Simulation summary

We ran r2SCAN on LiCa3OsO6 in R-3c and found that its magnetic moment is 0.00 μB/atom.
We ran r²SCAN+rVV10 on K2TlNpTe4 in P2/m, #10 and found that its magnetic moment is 0.00 μB/atom.
We ran r²SCAN+rVV10 on CrHfTe4 in P2/m, #10 and found that its magnetic moment is 0.44 μB/atom.
When Ti4FeNi in F-43m, #216 is calculated with r2SCAN, the magnetic moment is 0.03 μB/atom.
When K4BaNp3O12 in Im-3m, #229 is calculated with r²SCAN+U, the magnetic moment is 0.00 μB/atom.
We ran r2SCAN on Cu2Zn(PO4)(OH)3·2H2O in P21/c and found that its magnetic moment is 0.00 μB/atom.
We ran r2SCAN on Co5Pd in C2/m and found that its magnetic moment is 1.64 μB/atom.
When CeAc2CrO6 in Fm-3m, #225 is calculated with r²SCAN+U, the magnetic moment is 0.00 μB/atom.
We ran r2SCAN on U6Ni in I4/mcm, #140 and found that its magnetic moment is 0.22 μB/atom.
When Ce2UP3 in P-3m1, #164 is calculated with r²SCAN+rVV10, the magnetic moment is 0.12 μB/atom.
When Rb4PaU3S12 in Im-3m, #229 is calculated with r²SCAN+rVV10, the magnetic moment is 0.00 μB/atom.
When BaNiIrO6 in P312, #149 is calculated with r²SCAN+U, the magnetic moment is 0.00 μB/atom.
We ran r²SCAN+U on LiCrMo2O8 in P-1 and found that its magnetic moment is 0.00 μB/atom.
We ran r2SCAN on Ta3MnFe8 in R3m, #160 and found that its magnetic moment is 1.64 μB/atom.
When Ba3CeInS6 in R-3c, #167 is calculated with r²SCAN+rVV10, the magnetic moment is 0.00 μB/atom.
When Ca3FeAlSi3O12 in Ia-3 is calculated with r²SCAN+U, the magnetic moment is 0.00 μB/atom.
When Nb8O3(PO4)(P2O7)7 in P1, #1 is calculated with r2SCAN, the magnetic moment is 0.04 μB/atom.
When Nb2Mn3Fe in C2 is calculated with r2SCAN, the magnetic moment is 0.00 μB/atom.
We ran r2SCAN on Ca2NiRhSi2 in P-4m2, #115 and found that its magnetic moment is 0.12 μB/atom.
We ran r²SCAN+U on Tl2SrFe3F12 in C2/m, #12 and found that its magnetic moment is 0.22 μB/atom.
When TlCr3S5 in C2/m, #12 is calculated with r2SCAN, the magnetic moment is 0.00 μB/atom.
We ran r²SCAN+rVV10 on La4IrPdTe2 in P2/m, #10 and found that its magnetic moment is 0.03 μB/atom.
We ran r2SCAN on Ni2Pt5Ga in Pbam, #55 and found that its magnetic moment is 0.00 μB/atom.
We ran r2SCAN on Na2CrHfS4 in P2/m, #10 and found that its magnetic moment is 0.00 μB/atom.